Calculated properties

tBuCOOH adsorbed on TiN(111), with a full layer of O in the places of the next N (molecularly adsorbed at 1.08 per nm²) was studied in rev-vdW-DF2 (remark: not checked against measurements; an idealized termination; at best metastable, as a reacted form is lower in r2SCAN+rVV10; a bond of the surface opens), where its adsorption energy (negative if bound) equals -0.80 eV.
the decomposition of adsorbed Al(N(CH₃)₂)F to adsorbed AlF and N(CH₃)₂ on the Al/Rh termination of RhAl(110) was studied in RPBE//rev-vdW-DF2, where its activation energy from the adsorbed reactant equals 0.80 eV.
a Si dangling bond (back-bonded to two Ge and one Si) near the HfO₂/SiO₂/Si₀.₇₅Ge₀.₂₅(001) interface with Si₀.₇₅Ge₀.₂₅ strained to Si (0.6 Å into the Si0.75Ge0.25 from interface 4, the lower (001) face of Si0.75Ge0.25 against SiO2, total charge 0, reaction: Si• + NH3 → Si-NH2 + H) was studied in r²SCAN (remark: one path at one site in one model; the bonds that change differ from those named; the released atom ends up bonded, not free; only H's modes are counted; not checked against measurements), where its forward-barrier shift from zero-point motion with hydrogen equals -0.237 eV, its ZPE correction to the forward barrier (D) equals -0.167 eV, its ΔZPE of the reverse barrier with hydrogen equals -0.061 eV, its change in reverse barrier height due to zero-point energy, D case equals -0.043 eV, its change in reaction energy due to zero-point energy, for hydrogen equals -0.176 eV and its zero-point energy contribution to ΔE of reaction, with deuterium equals -0.124 eV.
Within harmonic transition-state theory on r2SCAN+rVV10//rev-vdW-DF2, RhCl(PF₃)₂_ads + Al(CH₃)₂_ads → Al(CH₃)₂Cl_ads + Rh(PF₃)₂_ads over Rh(211) (remark: the same calculation in rev-vdW-DF2 missed its lab check on barriers; a bond is so stretched that an adsorbate may be little more than its pieces; the barrier may be far too high, as the path may not begin at the reactant's lowest pose; only an estimate, as no saddle converged; the slab's lower magnetic state isn't used) is found to have a common logarithm of the rate constant of the forward reaction in s⁻¹ per site, at 200 °C and unit coverages of 1.8, a common logarithm of the rate constant of the forward reaction in s⁻¹ per site, at 300 °C and unit coverages of 3.8 and a common logarithm of the rate constant of the forward reaction in s⁻¹ per site, at 400 °C and unit coverages of 5.1.
An O atom (bonded to 3 Ga; 1.92 Å from the defect) at an O vacancy (charge +2; the missing O was bonded to 3 Ga; nearest metals Ga at 1.7 Å, Ga at 2.1 Å, Ga at 2.2 Å, Ga at 2.4 Å and Ga at 3.2 Å) in amorphous indium gallium oxide with an atomic In:Ga ratio of 1:5 was studied in HSE06 on r2SCAN geometries (remark: such values missed their lab check; a learned potential made the glass), where its ¹⁷O quadrupole coupling C_Q (eQV_zz/h) equals -2.82 MHz.
Within PBE0-D3(BJ)//ωB97X-D3(BJ), the dissociative attachment process e + NF₂Br → Br + NF₂⁻ in the gas phase (remark: not checked against measurements) is found to have a thermochemical onset at 0 K of 0.12 eV.
Within RPBE//PBE0-D3(BJ), the gas-phase reaction SiCl3N(C(CH3)(NCH(CH3)2))(CH(CH3)2) → SiCl3N(C(CH3)(NCH(CH3)2))(CHCH3) + CH3 (remark: not checked against measurements) is found to have a reaction enthalpy at 298 K of 253.7 kJ mol⁻¹.
Within PBEsol on HSE06 geometries, the model's 15 O atoms bonded to four Hf in the amorphous HfO2 in a stack of HfO₂/GaAs(110) stack (remark: atoms' shifts narrowly missed their lab check; one small model of the interface) is found to have an avg. initial-state O 1s CLS vs. mean BE in the a-HfO₂ interior of 0.19 eV, a min ΔEB(O 1s, initial state) relative to the amorphous HfO₂ interior mean of -0.32 eV and an O 1s ΔBE_max (initial state, vs. a-HfO₂ interior mean) of 0.49 eV.
Within scalar-relativistic CCSD(T), an isolated neutral Cr–Br atom pair (lowest state found, referenced to the free atoms) (remark: not checked against measurements) is found to have a V(r = 0.9 Å) of 183.1 eV, a V(r = 1 Å) of 115.6 eV, a V(r = 1.2 Å) of 47.77 eV, a V(r = 1.3 Å) of 30.44 eV, a V(r = 1.4 Å) of 19.14 eV and a V(r = 1.5 Å) of 11.42 eV.
One H2O molecule in HfAl₂O₅ in the amorphous state (one amorphous cell, at the diffusion path's bottleneck, nearest atom 1.73 Å from its center in the gas-free matrix, minimum penetrant–matrix distance H–O 1.30 Å) was studied in r2SCAN+rVV10 (remark: not checked against measurements; a learned potential made the glass; for the intact gas, which may also react with the glass), where its activation energy of permeability (peak of the lowest-barrier path across the glass, gas-phase reference) equals 1.30 eV and its permeation-barrier zero-point correction ΔE_ZPE equals 0.13 eV.
The band of the Si-O stretch of O bonded to Hf and Si (mixed with the Hf-O stretch of O bonded to Hf and Si; one mode per cell) at the reacting site before the step Hf-O-H* + ZrCl4 → Hf-O-ZrCl3* + HCl (earlier: HfCl4 binds at O-H and loses Cl as HCl, then H2O replaces the grafted group's Cl with OH, releasing HCl (three times)) on α-cristobalite SiO₂(101) with a single-silanol density of 4.9 nm⁻² (1.6 nm² supercell) was studied in GGA-PBEsol (remark: not checked against measurements), where its IR intensity per cell from the dynamic dipole normal to the surface equals 220 km/mol.
Within ωB97M-V/SMD//B3LYP-D4, the transition state in the aqueous oxidation of the Ge-H bond of GeH(GeH3)2-H (a cluster model of germanium) by peracetic acid with HF (3 further explicit waters, etchant at 1 mol/L, its parts already together, one-step oxidation; at this point: Ge-O forms, H-O forms, Ge-H breaks and O-O breaks) (remark: probably too high, as this functional overestimates saddles with a long O-O bond) is found to have a Wiberg bond order between the central Ge and the leaving H of 0.69, an IAO charge on the central Ge atom of 0.19 e, a charge of the departing H atom in the intrinsic atomic orbital basis of 0.01 e and a Wiberg bond index (WBI) for the incipient Ge–O bond of 0.11.
Within r2SCAN+rVV10 on rescaled r2SCAN geometries, oxygen trapped by the silicon vacancy in Ti₅Si₃ (space group P6₃/mcm) (O in 3-fold Ti coordination) (remark: not checked against measurements; a site further from the vacancy may bind it more) is found to have a vacancy trapping energy of interstitial oxygen neglecting zero-point energy (positive when trapping is favorable) of -0.79 eV and a vacancy trap binding energy for the oxygen interstitial (attraction positive, r2SCAN ZPVE included) of -0.78 eV.
Within GGA-PBEsol, amorphous-phase Al₂Y (prepared by the melt-quenching technique) (remark: a learned potential made the glass) is found to have a shortest d(Y–Y) of 3.05 Å, a closest Y···Al contact of 2.83 Å and a shortest d(Al–Al) of 2.47 Å.
Within DLPNO-CCSD(T)/CBS//B3LYP-D4 plus ωB97M-V/SMD solvation, the aqueous reaction H2O2 + Ti(OH)3(NH2) → NH3 + Ti(OH)3(OOH) (undissociated molecules at 1 mol/L in pure water, no explicit solvent) (remark: checked against only a few measurements) is found to have a G(products) − G(reactants) at 25 °C of 12.2 kJ mol⁻¹.
Within harmonic transition-state theory on RPBE//rev-vdW-DF2, the reaction MoI3* → MoI2* + I* on Si-terminated tetragonal MoSi2(112) is found to have a 200 °C forward rate constant, log10(k/s⁻¹) of 12.5, a 300 °C forward rate constant, log10(k/s⁻¹) of 12.4, a 400 °C forward rate constant, log10(k/s⁻¹) of 12.4 and a 300 °C reverse rate constant per site at unit coverages, log10(k/s⁻¹) of 8.6.
Within r2SCAN+rVV10, an isolated Mo atom on Ru(0001) precovered with 1 ML of fcc-site H (remark: this method missed its lab check on barriers; the adatom is metastable, as it's lower once it enters or rearranges the surface; it may sink or react before it hops) is found to have an Ed (hopping, easiest direction) of 0.615 eV.
An O atom (bonded to 3 In; 2.78 Å from the defect) at an O vacancy holding one H (charge +1; as H on metal; the missing O was bonded to 3 In; nearest metals In at 2.1 Å, In at 2.2 Å, In at 2.3 Å, In at 3.5 Å and In at 3.8 Å) in amorphous In-Ga-Zn-O (In:Ga:Zn = 10:1:1) was studied in r²SCAN (remark: not checked against measurements; a learned potential made the glass; without the cell's charged background, about 0.2 eV higher per unit of positive charge; with the core hole its sign may differ), where its initial-state O 1s core-level shift (CLS) from the mean O binding energy in the defect-free film equals -0.12 eV and its O 1s BE shift (initial state only, same atom, defective minus pristine) equals 0.18 eV.
the fourth transition state in the aqueous cleavage of the Ge-N bond of Ge(OH)3-NH2 (a cluster model of the oxidised surface of a nitride of Ge) by H2O2 (keeping its O-O bond) (3 further explicit waters, etchant at 1 mol/L, associative path; at this point: Ge-O breaks) was studied in ωB97M-V/SMD//B3LYP-D4, where its Wiberg bond order between the central Ge and the leaving N equals 0.47, its IAO charge on the central Ge atom equals 1.67 e and its charge of the departing N atom in the intrinsic atomic orbital basis equals -0.74 e.
Within LDA on rescaled PBEsol geometries, a step running parallel to [011] on Al-terminated (100) terraces of RuAl (space group Pm-3m) (unreconstructed, one layer high, from the vicinal (6 -1 1) surface with terraces 12.6 Å wide, third lowest-energy edge termination in PBEsol at midway chemical potentials, whose least coordinated atom is Al with 7 neighbours, with 1 fewer Al atom per period than the crystal and its terraces would have) (remark: the same calculation in r2SCAN+rVV10 missed its lab check) is found to have an E_step per period (μ halfway between the pure-element limits) of 2394 meV, a step formation energy β per unit length (chemical potentials halfway between the elemental limits) of 571.7 meV/Å, a ledge energy per edge period in equilibrium with a pure ruthenium reservoir of 1766 meV and a ledge energy per edge period in equilibrium with a pure aluminum reservoir of 3022 meV.
Within optB88-vdW//rev-vdW-DF2, the dissociation step CHCHC(ad) → CHC(ad) + CH(ad) on Co/Si-terminated CoSi(100) precovered with 16.2 × 10¹⁴ Si atoms/cm² (1.17 nm² surface supercell) (remark: not checked against measurements; the surface itself rearranges; the layer rearranges into a lower form than its reference; the layer is metastable) is found to have an energy change of the surface reaction, each species adsorbed on its own of -0.65 eV.
Within PBE0-D3(BJ)//ωB97X-D3(BJ), gaseous PCl3 (name: phosphorus trichloride) (remark: not checked against measurements) is found to have an ionization energy (adiabatic) of 9.60 eV, an adiabatic electron affinity (AEA) of 1.38 eV and an anion VDE of 3.77 eV.
Within HSE06, a substitutional Au impurity next to an interstitial O atom in Si (charge 0, spin 1/2, about Cs symmetry, nucleus: Si with 1 O at 1.62 Å, 2 Si at 2.33 Å and 1 Au at 2.42 Å, 3.99 Å from the atom with the most spin) (remark: the isotropic part lacks core polarization) is found to have a Si-29 contact hyperfine constant of 13.1 MHz and a silicon-29 dipolar hyperfine coupling constant (A∥ − A_iso)/2 of 0.74 MHz.
A Ga atom (neighbours O at 1.87, 1.89, 1.91, 1.96 and 2.14 Å; nearest metal Zn at 2.78 Å; 4.55 Å from the defect) at an O vacancy (charge +1; the missing O was bonded to 1 Ga and 3 Zn; nearest metals Ga at 1.9 Å, Zn at 2.5 Å, Zn at 2.6 Å, Zn at 2.7 Å and Ga at 3.6 Å) in amorphous gallium zinc oxide with an atomic Ga:Zn ratio of 1:1 was studied in HSE06 on r2SCAN geometries (remark: a learned potential made the glass; this form is never the stable one in HSE06), where its s-projected atomic spin population (PAW sphere) equals 0.004 electrons, its on-site p spin magnetisation within the PAW radius equals 0.004 electrons and its atomic d spin population ρd within the PAW radius equals 0.002 electrons.
Within transition-state theory on optB88-vdW//r2SCAN+rVV10, the reaction Ru(tmm)(CO)3 → Ru(tmm)(CO)2* + CO (Ru(tmm)(CO)3 = tricarbonyl(trimethylenemethane)ruthenium) at a full inhibitor layer of bis(dimethylamino)dimethylsilane (bound by SiMe2(NMe2)2 + H* → SiC4H12N* + C2H7N; 2.3 per nm²), less one molecule per cell, on hydroxylated m-ZrO₂(-111) surface (4.5 bridging OH/nm²) (10 Pa gas pressure, 1.33 nm² cell) (remark: not checked against measurements; an unconfirmed saddle; with estimated vibrations) is found to have a log10 of the net turnover frequency in s⁻¹ at 150 °C, neglecting competing reactions of -5.3, a log10 of the net turnover frequency in s⁻¹ at 250 °C, neglecting competing reactions of -4.2 and a log10 of the net turnover frequency in s⁻¹ at 350 °C, neglecting competing reactions of -3.5.
An O atom (bonded to 1 In and 3 Zn; 3.02 Å from the defect) at interstitial H (charge -1; as H on metal; nearest metals Zn at 1.6 Å, In at 2.1 Å, In at 3.1 Å, In at 3.6 Å and Zn at 3.6 Å) in amorphous In-Zn oxide (In:Zn = 2:1) was studied in HSE06 on r2SCAN geometries (remark: such values missed their lab check; a learned potential made the glass; usually not the lowest form at this charge; the sign means little, as η is near 1), where its ¹⁷O quadrupole coupling C_Q (eQV_zz/h) equals 2.12 MHz.
Within r2SCAN on r2SCAN+rVV10 geometries, a surface Si atom (bonded to Si and 4 Ti, and to Al of the adsorbate; 0.2 Å below the adsorbate-free surface's top heavy atom) beside reacted AlCl3 (inserted into a surface bond) on bare C54-phase TiSi₂(001) (at a coverage of 0.64/nm²) (remark: the thin slab distorts; the surface is metastable, as it has a lower form; other products may be lower) is found to have a Q_Bader of Si (ground state) of -0.87 e and a Bader atomic charge q(Si) in the core-hole final state, hole charge counted of -1.40 e.
O_N at the 180° domain wall parallel to (21-30) in hexagonal wurtzite AlN (IDB* kinked at intervals of 2½ cells, wall step carried by those kinks, -2% equibiaxial strain normal to P, charge +1, areal defect density on the wall of 1 per 81 Å²) was studied in r2SCAN on r2SCAN+rVV10 geometries (remark: not checked against measurements; uncorrected for its images' field, which can attract the wall), where its Ea for the wall step through the defect, easier direction equals 1.084 eV, its barrier to the wall stepping through the defect in the less favorable direction equals 1.088 eV, its ΔE_barrier for the DW to pass the defect, overall, easier direction equals 1.410 eV and its highest overall energy barrier for domain-wall motion past the defect in the harder direction equals 1.456 eV.
Within transition-state theory on rev-vdW-DF2//r2SCAN+rVV10, the reaction C5HF6O2* + H2O → Hhfac + OH* at a full inhibitor layer of hexafluoroacetylacetone (enol) (bound by Hhfac + NH2* → C5HO2F6* + NH3; 1.7 per nm²) on a-Si₃N₄ with an areal density of 4.3 per nm² for NH₂ and 4.3 per nm² for NH (10 Pa gas pressure, 1.16 nm² cell) (remark: r2SCAN+rVV10 missed its lab check on layers' densities and losses; its edge-sharing tetrahedra may be unusually reactive; one patch of a glass that a learned potential made; the slab has a lower form) is found to have a log10 of the net turnover frequency in s⁻¹ at 150 °C, neglecting competing reactions of -10.1, a log10 of the net turnover frequency in s⁻¹ at 250 °C, neglecting competing reactions of -8.2, a log10 of the net turnover frequency in s⁻¹ at 350 °C, neglecting competing reactions of -6.9 and a log10 of the net turnover frequency in s⁻¹ at 450 °C, neglecting competing reactions of -5.9.
Within r²SCAN, a substitutional Ru impurity at the Al site in ordered Ga₀.₁₂₅Al₀.₈₇₅N (space group Cm) (ordered alloy, Wyckoff position 4b, coordinated by 4 N at an average distance of 1.89 Å) (remark: this charge state isn't settled) is found to have a dNN(Ru–N) at q = -1 of 2.11 Å and a distance of the Ru atom from the lattice site, charge -1 of 0.21 Å.
An inhibitor layer of butylphosphonic acid (bound by BuPO3H2 → PC4H10O3* + H*) on model of the native oxide film on cobalt, wurtzite CoO(0001) with bridging OH at a surface density of 5.7 nm⁻² (1.40 nm² periodic slab, molecular surface concentration 0.7 nm⁻²) was studied in r2SCAN+rVV10 (remark: some protons have moved), where its average oxygen–cobalt distance for the bonds that attach the adsorbate to the surface equals 2.00 Å, its average Bader partial charge of the largest surface-bound fragment of a molecule equals -1.48 e and its dipole moment change per cell with respect to the uninhibited surface (positive end outward = positive) equals 0.14 e Å.
Within DD-PBE0 on HSE06 geometries, a carbon divacancy in 3C-SiC (space group F-43m) (3C polytype, charge +1, spin 1/2, about Cs symmetry, nucleus: C with 4 Si at 1.87 to 1.90 Å, 1.87 Å from the atom with the most spin, mean of 2 alike, the higher in isotropic coupling's size of 2 such) is found to have a ¹³C Fermi contact term a of 25.2 MHz, a dipolar part of the ¹³C hyperfine interaction, (A∥ − A_iso)/2 of 5.67 MHz and a Voronoi atomic spin population ρ of 0.057 electrons.